First-principles data

Zn3Ba3N4 in Pmmm
functional: DFT (r2SCAN)
net moment: 0.0 μB per atom

AgAs2P in I-42d
functional: r²SCAN+rVV10
net moment: 0.0 μB per atom

Ti4CO2 in C2/m
functional: r²SCAN+rVV10
net moment: 0.0 μB per atom

Sr2Ag2O3 in Pmmn
functional: DFT (r2SCAN)
net moment: 0.0 μB per atom

Mn2O5P in C2/c
functional: r²SCAN+U
net moment: 0.0 μB per atom

Bi2SiTe5 in P2/m
functional: r²SCAN+rVV10
net moment: 0.0 μB per atom

MoSi2O7 in P6_3/mmc
functional: r²SCAN+rVV10
net moment: 0.0 μB per atom

GaHoBr6 in R-3m
functional: r²SCAN+rVV10
remark: 4f moments left out
net moment: 0.0 μB per atom